Calculated properties

compound & symmetry & functional & width of hyperbolic range [eV] & mean interband ε2 from 800 to 2500 nm \\
\hline
MgAg2Zn & I-4m2 & r2SCAN & 0.00 & 43 \\
La$_{5}$In$_{2}$Ge & Pbam & r2SCAN & 0.00 & 39 \\
Ti$_{6}$MnP$_{2}$ & P$\bar{6}$2m & r2SCAN & 0.00 & 47 \\
LaAl4 & I4/mmm & r2SCAN & 0.00 & 43 \\
NaPdPb & Fmmm & r2SCAN & 0.00 & 19 \\
BaAg$_{3}$Au & I4mm & r2SCAN & 0.00 & 34 \\
ZrCu$_{5}$ & P6/mmm & r2SCAN & 0.00 & 47 \\
Sr2Ag2Ga & C2/m & r2SCAN & 0.00 & 32 \\